Calculated properties

1. HNiSe2 (Pmn21): HSE06 near-Fermi-level density of states (DOS, window half-width ≈ 0.2 eV) 0.108 states/eV per atom
2. Mo2S3 (P21/m), +1% uniaxial strain along [010]: mBEEF near-Fermi-level density of states (DOS, window half-width ≈ 0.2 eV) 0.404 states/eV per atom
3. SrBaO4 (C2/m): r2SCAN enthalpy of formation -2.1 eV per atom
4. BaFeRhO6 (barium iron rhodium oxide) (P312): BLYP (remark: doubtful) net magnetic moment μ 0.1 μB/atom
5. NbVO5 (Cc), +1% uniaxial strain along [010]: PBEsol volume 11 Å3/atom
6. Hf2Ir2Co2InPb (P-4m2): PET-OMat-S (machine-learned potential) volume 17 Å3/atom
7. InSb2Se4 (C2/m), ordered C2/m structure with 47% unlike-atom pairs: rev-vdW-DF2 volume 27 Å3/atom
8. Hf2VW3 (P4/mmm), on the lattice of Ta2VW3: rev-vdW-DF2 calculated energy gap 0.0 eV